Simulation summary

At the r2SCAN level, ordered Y2Hf1.5Zr1.5O9 (Cm) (external pressure of 7.5 GPa) shows a V/N of 13.5 Å³ per atom. At the PBEsol level, AlCdPS (R3m) shows a V/N of 22.2 Å³ per atom. According to SevenNet-0 (machine-learned potential), Hf2Pd12ScTi (I4/mmm) ([100] axis strained uniaxially by -1.5%) has a V/N of 15.9 Å³ per atom. At the HSE06 level, AsS3Sc3 (Cm) shows a V/N of 29.3 Å³ per atom.